Task: estimate the DFT-r2SCAN result for ScRh3B2 (P6/mmm, no. 191) (+1.5% shear strain between [0001] and [1-100]).
Answer: mean distance to the nearest neighbour 2.303 Å, shortest distance from Rh to its first shell of neighbours 2.151 Å and longest distance from Rh to its first shell of neighbours 2.184 Å

Q: What does DFT-r2SCAN give for CsRb2InBr3Cl (Pm, no. 6) (+1.6% biaxial strain in the (001) plane, other dimensions held)?
A: The mean distance to the nearest neighbour is 3.339 Å, the shortest distance from Cl to its first shell of neighbours is 3.267 Å and the longest distance from Cl to its first shell of neighbours is 3.650 Å.

Q: What does DFT-HSE06 give for vanadium digermanide (I4/mmm, no. 139) (+5.4% shear strain between [001] and [110])?
A: The computed band gap is 0.00 eV.

Q: What does r2SCAN+D3(BJ) give for TiSnS4 (P3m1) (-3% biaxial strain in the (0001) plane)?
A: The lowest optical phonon at the zone centre (negative if imaginary) is 26.69 cm⁻¹.

Q: What does HISS give for Ti6Hf2NbIn3 (Cmmm, no. 65)?
A: The computed band gap is 0.00 eV.

Q: What does MACE-MPA-0 (machine-learned potential) give for Ba2YPdO6 (Fm-3m, no. 225)?
A: The bulk modulus is 112 GPa.

Task: estimate the DFT-r2SCAN result for Ir2Cu2Ni (R-3m) (on the lattice of Ir2Cu2Pd).
Answer: density of states within about 0.2 eV of the Fermi level 0.880 states/eV per atom, spin polarisation near the Fermi level -21.43 % and largest spin moment on one atom 0.597 μB

Task: estimate the DFT (LDA) result for ScAgSe2 (P-421m).
Answer: mean electron mass 0.73 m_e